Simulation summary

1. gaseous AlH3(thf), name: trihydrido(tetrahydrofuran)aluminium: CCSD(T)//ωB97X-D3(BJ) (remark: not checked against measurements; the ion is at best metastable; a dipole-bound anion wouldn't show in this basis) adiabatic electron affinity (the anion is in loosely held pieces) -0.45 eV
2. gaseous SO2Cl2, name: sulfuryl chloride: CCSD(T)//ωB97X-D3(BJ) adiabatic electron affinity 2.67 eV